B3LYP-D4/C-PCM predicts that the second transition state in the aqueous cleavage of the Si-C bond of Si(OH)3-CH2SiH3 (a cluster model of SiC or SiCO) by OH⁻ with N(CH3)4⁺ (3 further explicit waters, etchant at 1 mol/L, its parts already together, associative path; at this point: Si-C breaks and H transfer) has a d(Si–C) for the bond to the leaving group of 2.836 Å and a magnitude of the imaginary frequency ν‡ of 186 cm⁻¹.
RPBE predicts that cubic Al (Fm-3m, No. 225) (under uniaxial tension along [111], all other stress components relaxed) (remark: past the first instability in r2SCAN) has a true stress σ at a tensile strain of 32.5% of 10.2 GPa, a true stress σ at a tensile strain of 35% of 10.1 GPa and a true stress σ at a tensile strain of 37.5% of 9.91 GPa.
optB88-vdW on rev-vdW-DF2 geometries gives an ordered monolayer of the thiol C10H5F17S (R-SH → RS* + H*, R = 1H,1H,2H,2H-perfluorodecyl, H* on a surface anion) on bare monoclinic HfO2(001) substrate (molecular coverage 2.53 nm⁻², 2 per periodic cell) (remark: this kind of calculation missed its lab check; such changes were mostly too negative) a work function change upon coating (vacuum level shift, no band bending) of 0.02 eV.
r2SCAN+rVV10 gives methylsilane adsorbed on H-capped silicon (100)-(2×1) surface, one H on each atom of the dimers (cell footprint 1.18 nm²) a shortest Si–H distance between the molecule and the surface (Si in the molecule, H in the surface) of 2.93 Å.